Relaxed structures from a DFT study of these cases:
- a 2-atom Mg cluster on Si(111), with one CH3 on each top Si atom
- a single Mg adatom on Si(111), with one CH3 on each top Si atom
- a 3-atom Mg cluster on Si(111), with one CH3 on each top Si atom
- a 4-atom Mg cluster on Si(111), with one CH3 on each top Si atom
- a 5-atom Mg cluster on Si(111), with one CH3 on each top Si atom
- a 6-atom Mg cluster on Si(111), with one CH3 on each top Si atom

They can include metastable forms and reference structures, such as a clean host or a free molecule. Learned potentials proposed many of the starting structures, and made any amorphous part.

A slab (C9H36Mg6Si54), relaxed in PBEsol with the first 27 atoms held:
105
Lattice="11.531 0 0 -5.7655 9.9861 0 0 0 29.4" pbc="T T F"
H 1.919 1.111 2
H 5.762 1.111 2
H 9.606 1.111 2
H -0.003 4.44 2
H 3.841 4.44 2
H 7.684 4.44 2
H -1.925 7.769 2
H 1.919 7.769 2
H 5.762 7.769 2
Si 1.919 1.111 3.496
Si 5.762 1.111 3.496
Si 9.606 1.111 3.496
Si -0.003 4.44 3.496
Si 3.841 4.44 3.496
Si 7.684 4.44 3.496
Si -1.925 7.769 3.496
Si 1.919 7.769 3.496
Si 5.762 7.769 3.496
Si 3.841 0.002 4.28
Si 7.684 0.002 4.28
Si 11.528 0.002 4.28
Si 1.919 3.33 4.28
Si 5.762 3.33 4.28
Si 9.606 3.33 4.28
Si -0.003 6.659 4.28
Si 3.841 6.659 4.28
Si 7.684 6.659 4.28
Si 3.841 0 6.624
Si 7.685 0.002 6.626
Si 11.528 0 6.624
Si 1.919 3.33 6.624
Si 5.764 3.33 6.624
Si 9.605 3.331 6.624
Si -0.004 6.66 6.624
Si 3.842 6.66 6.624
Si 7.685 6.659 6.624
Si -0.004 2.22 7.401
Si 3.842 2.22 7.401
Si 7.685 2.22 7.408
Si -1.925 5.55 7.406
Si 5.764 5.549 7.406
Si 1.919 5.551 7.401
Si -3.846 8.877 7.406
Si -0.002 8.878 7.408
Si 3.841 8.878 7.408
Si -0.006 2.219 9.746
Si 3.845 2.217 9.746
Si 1.92 5.553 9.746
Si 7.686 2.22 9.756
Si 5.767 5.549 9.753
Si -1.926 5.551 9.753
Si -3.847 8.874 9.753
Si -0.002 8.878 9.756
Si 3.841 8.877 9.755
Si 1.919 1.112 10.526
Si 5.765 1.111 10.544
Si 9.607 1.11 10.544
Si 0 4.439 10.526
Si 3.841 4.438 10.526
Si 7.686 4.438 10.546
Si -1.923 7.769 10.546
Si 1.919 7.768 10.544
Si 5.762 7.767 10.546
C 1.919 1.114 12.433
C 5.758 1.113 12.449
C 9.613 1.115 12.449
C 0.001 4.439 12.433
C 3.837 4.436 12.433
C 1.919 7.762 12.449
C 7.688 4.442 12.452
C -1.927 7.769 12.452
C 5.763 7.764 12.451
H 2.579 0.32 12.822
H 6.409 0.32 12.849
H 10.266 0.322 12.847
H 0.903 0.94 12.825
H 4.742 0.944 12.842
H 8.6 0.95 12.849
H 2.278 2.08 12.826
H 6.117 2.077 12.846
H 9.976 2.079 12.841
H 0.653 3.64 12.827
H 4.498 3.645 12.826
H -1.017 4.271 12.822
H 2.821 4.26 12.825
H 0.365 5.403 12.825
H 4.191 5.405 12.823
H 8.055 5.404 12.845
H 2.566 6.959 12.843
H 6.418 6.969 12.845
H -2.943 7.604 12.845
H 0.904 7.602 12.847
H 4.749 7.596 12.85
H 2.292 8.718 12.849
H 8.335 3.644 12.851
H 6.673 4.281 12.85
H -1.279 6.971 12.85
H -1.561 8.729 12.851
H 6.125 8.726 12.85
Mg 3.595 2.348 15.772
Mg 0.232 2.357 15.767
Mg 5.098 5.143 15.849
Mg -1.247 5.161 15.848
Mg 1.921 5.266 15.769
Mg -3.855 9.644 15.848

A slab (C9H36Mg6Si54), relaxed in rev-vdW-DF2 with the first 27 atoms held:
105
Lattice="11.531 0 0 -5.7655 9.9861 0 0 0 29.4" pbc="T T F"
H 1.919 1.111 2
H 5.762 1.111 2
H 9.606 1.111 2
H -0.003 4.44 2
H 3.841 4.44 2
H 7.684 4.44 2
H -1.925 7.769 2
H 1.919 7.769 2
H 5.762 7.769 2
Si 1.919 1.111 3.496
Si 5.762 1.111 3.496
Si 9.606 1.111 3.496
Si -0.003 4.44 3.496
Si 3.841 4.44 3.496
Si 7.684 4.44 3.496
Si -1.925 7.769 3.496
Si 1.919 7.769 3.496
Si 5.762 7.769 3.496
Si 3.841 0.002 4.28
Si 7.684 0.002 4.28
Si 11.528 0.002 4.28
Si 1.919 3.33 4.28
Si 5.762 3.33 4.28
Si 9.606 3.33 4.28
Si -0.003 6.659 4.28
Si 3.841 6.659 4.28
Si 7.684 6.659 4.28
Si 3.841 0 6.637
Si 7.684 0.002 6.638
Si 11.528 0 6.637
Si 1.919 3.33 6.637
Si 5.764 3.331 6.637
Si 9.605 3.331 6.637
Si -0.004 6.66 6.637
Si 3.842 6.66 6.637
Si 7.684 6.659 6.636
Si -0.005 2.22 7.426
Si 3.842 2.22 7.426
Si 7.684 2.221 7.432
Si -1.926 5.55 7.43
Si 1.919 5.551 7.426
Si 5.763 5.55 7.43
Si -3.847 8.877 7.43
Si -0.003 8.878 7.432
Si 3.84 8.878 7.432
Si -0.006 2.22 9.782
Si 3.844 2.219 9.782
Si 7.685 2.221 9.791
Si -1.927 5.552 9.788
Si 1.919 5.554 9.782
Si 5.766 5.551 9.789
Si -3.847 8.875 9.789
Si -0.003 8.879 9.791
Si 3.841 8.879 9.791
Si 1.919 1.113 10.568
Si 5.763 1.111 10.586
Si 9.605 1.111 10.587
Si -0.002 4.44 10.568
Si 3.84 4.44 10.568
Si 7.685 4.44 10.588
Si -1.924 7.77 10.588
Si 1.919 7.77 10.587
Si 5.761 7.769 10.588
C 1.92 1.116 12.483
C 5.762 1.115 12.502
C 9.613 1.114 12.502
C 0.004 4.439 12.483
C 3.838 4.436 12.483
C 7.69 4.441 12.504
C -1.925 7.772 12.503
C 1.919 7.765 12.503
C 5.763 7.765 12.503
H 2.564 0.316 12.876
H 6.396 0.311 12.903
H 10.249 0.309 12.898
H 0.904 0.96 12.876
H 4.745 0.967 12.896
H 8.599 0.969 12.904
H 2.293 2.075 12.875
H 6.14 2.069 12.898
H 9.994 2.068 12.895
H 0.644 3.634 12.876
H 4.483 3.636 12.875
H 8.321 3.633 12.901
H -1.013 4.287 12.877
H 2.821 4.277 12.874
H 6.674 4.298 12.902
H 0.381 5.396 12.876
H 4.207 5.395 12.877
H 8.073 5.394 12.898
H -1.292 6.965 12.901
H 2.549 6.953 12.896
H 6.4 6.96 12.897
H -2.942 7.626 12.898
H 0.903 7.624 12.899
H 4.748 7.617 12.9
H -1.542 8.723 12.901
H 2.307 8.713 12.904
H 6.141 8.718 12.903
Mg 0.196 2.336 15.971
Mg 3.638 2.328 15.96
Mg 1.924 5.312 15.971
Mg -1.317 5.204 16.085
Mg 5.164 5.189 16.085
Mg -3.856 9.569 16.084

A slab (C9H36Mg6Si54), relaxed in PBEsol with the first 27 atoms held:
105
Lattice="11.531 0 0 -5.7655 9.9861 0 0 0 29.4" pbc="T T F"
H 1.919 1.111 2
H 5.762 1.111 2
H 9.606 1.111 2
H -0.003 4.44 2
H 3.841 4.44 2
H 7.684 4.44 2
H -1.925 7.769 2
H 1.919 7.769 2
H 5.762 7.769 2
Si 1.919 1.111 3.496
Si 5.762 1.111 3.496
Si 9.606 1.111 3.496
Si -0.003 4.44 3.496
Si 3.841 4.44 3.496
Si 7.684 4.44 3.496
Si -1.925 7.769 3.496
Si 1.919 7.769 3.496
Si 5.762 7.769 3.496
Si 3.841 0.002 4.28
Si 7.684 0.002 4.28
Si 11.528 0.002 4.28
Si 1.919 3.33 4.28
Si 5.762 3.33 4.28
Si 9.606 3.33 4.28
Si -0.003 6.659 4.28
Si 3.841 6.659 4.28
Si 7.684 6.659 4.28
Si 3.841 0.001 6.625
Si 7.684 0.002 6.626
Si 11.527 0 6.624
Si 1.919 3.33 6.624
Si 5.763 3.331 6.625
Si 9.604 3.33 6.624
Si -0.004 6.66 6.625
Si 3.843 6.659 6.624
Si 7.683 6.659 6.623
Si -0.004 2.219 7.396
Si 3.842 2.221 7.402
Si 7.684 2.22 7.407
Si 5.763 5.549 7.406
Si -1.927 5.551 7.4
Si 1.921 5.551 7.399
Si -3.847 8.877 7.402
Si -0.003 8.879 7.407
Si 3.84 8.877 7.405
Si -0.004 2.219 9.74
Si 3.847 2.223 9.748
Si -1.932 5.554 9.746
Si 1.922 5.553 9.744
Si -3.846 8.874 9.749
Si 7.683 2.222 9.755
Si 5.764 5.55 9.755
Si -0.003 8.88 9.756
Si 3.841 8.876 9.754
Si 1.923 1.111 10.516
Si 5.764 1.112 10.546
Si 9.607 1.111 10.533
Si -0.005 4.443 10.507
Si 3.84 4.441 10.536
Si 7.686 4.44 10.545
Si -1.924 7.769 10.543
Si 1.918 7.768 10.542
Si 5.764 7.769 10.543
C 1.911 1.11 12.424
C 9.611 1.114 12.442
C 0.001 4.438 12.411
C 3.839 4.439 12.443
C -1.93 7.766 12.448
C 1.915 7.759 12.448
C 5.762 7.766 12.449
C 5.758 1.117 12.452
C 7.69 4.439 12.451
H 2.548 0.311 12.836
H 10.258 0.314 12.837
H 0.883 0.945 12.791
H 4.739 0.966 12.843
H 8.597 0.958 12.842
H 2.273 2.072 12.822
H 6.132 2.075 12.845
H 9.979 2.08 12.827
H 0.671 3.644 12.786
H 4.473 3.629 12.836
H 8.323 3.628 12.845
H -1.008 4.258 12.818
H 2.821 4.293 12.838
H 6.673 4.295 12.847
H 0.365 5.397 12.814
H 4.222 5.392 12.839
H 8.077 5.391 12.847
H -1.294 6.959 12.846
H 2.558 6.955 12.839
H 6.397 6.958 12.843
H -2.949 7.615 12.838
H 0.897 7.601 12.838
H 4.742 7.618 12.839
H -1.552 8.721 12.847
H 2.286 8.717 12.847
H 6.142 8.72 12.847
H 6.396 0.314 12.851
Mg 0.435 2.334 15.445
Mg 0.318 5.432 16.274
Mg 3.238 3.501 16.35
Mg 9.353 3.603 16.68
Mg 2.548 0.517 16.9
Mg 0.824 3.012 18.243

A slab (C9H36Mg6Si54), relaxed in rev-vdW-DF2 with the first 27 atoms held:
105
Lattice="11.531 0 0 -5.7655 9.9861 0 0 0 29.4" pbc="T T F"
H 1.919 1.111 2
H 5.762 1.111 2
H 9.606 1.111 2
H -0.003 4.44 2
H 3.841 4.44 2
H 7.684 4.44 2
H -1.925 7.769 2
H 1.919 7.769 2
H 5.762 7.769 2
Si 1.919 1.111 3.496
Si 5.762 1.111 3.496
Si 9.606 1.111 3.496
Si -0.003 4.44 3.496
Si 3.841 4.44 3.496
Si 7.684 4.44 3.496
Si -1.925 7.769 3.496
Si 1.919 7.769 3.496
Si 5.762 7.769 3.496
Si 3.841 0.002 4.28
Si 7.684 0.002 4.28
Si 11.528 0.002 4.28
Si 1.919 3.33 4.28
Si 5.762 3.33 4.28
Si 9.606 3.33 4.28
Si -0.003 6.659 4.28
Si 3.841 6.659 4.28
Si 7.684 6.659 4.28
Si 3.841 0.001 6.637
Si 7.684 0.002 6.638
Si 11.527 0 6.635
Si 1.919 3.33 6.636
Si 5.763 3.331 6.636
Si 9.604 3.331 6.636
Si -0.004 6.66 6.636
Si 3.842 6.66 6.636
Si 7.682 6.659 6.634
Si -0.004 2.22 7.42
Si 3.842 2.221 7.424
Si 7.684 2.221 7.429
Si 5.763 5.55 7.429
Si -1.927 5.551 7.423
Si 1.92 5.551 7.422
Si -3.847 8.877 7.423
Si -0.003 8.879 7.429
Si 3.84 8.878 7.428
Si -0.005 2.22 9.774
Si 3.846 2.224 9.78
Si 7.683 2.223 9.788
Si -1.931 5.554 9.779
Si 1.921 5.553 9.778
Si 5.763 5.55 9.789
Si -3.847 8.874 9.78
Si -0.004 8.88 9.788
Si 3.84 8.877 9.787
Si 1.923 1.111 10.553
Si 5.763 1.112 10.583
Si 9.607 1.111 10.573
Si -0.005 4.443 10.55
Si 3.839 4.441 10.576
Si 7.686 4.44 10.584
Si -1.924 7.77 10.582
Si 1.918 7.769 10.58
Si 5.763 7.77 10.583
C 1.915 1.107 12.47
C 5.759 1.116 12.499
C 9.611 1.113 12.492
C -0.001 4.447 12.464
C 3.839 4.438 12.493
C 7.693 4.441 12.502
C -1.928 7.773 12.498
C 1.917 7.763 12.497
C 5.764 7.767 12.5
H 0.891 0.953 12.844
H 2.545 0.305 12.879
H 6.385 0.305 12.898
H 10.244 0.304 12.884
H 4.742 0.979 12.893
H 8.597 0.971 12.893
H 2.286 2.063 12.87
H 6.148 2.066 12.893
H 9.994 2.068 12.881
H 4.463 3.622 12.886
H 8.315 3.625 12.896
H 0.656 3.654 12.853
H -1.01 4.281 12.87
H 2.822 4.303 12.891
H 6.677 4.31 12.9
H 0.368 5.404 12.86
H 4.232 5.384 12.892
H 8.091 5.387 12.896
H -1.305 6.96 12.898
H 2.546 6.951 12.889
H 6.387 6.951 12.893
H -2.946 7.641 12.893
H 0.9 7.622 12.891
H 4.746 7.634 12.893
H -1.535 8.721 12.892
H 2.304 8.712 12.896
H 6.159 8.713 12.9
Mg 0.399 2.194 15.544
Mg 0.433 5.343 16.333
Mg 3.343 3.143 16.388
Mg 9.293 3.578 16.801
Mg 2.387 0.122 16.985
Mg 0.846 2.873 18.385
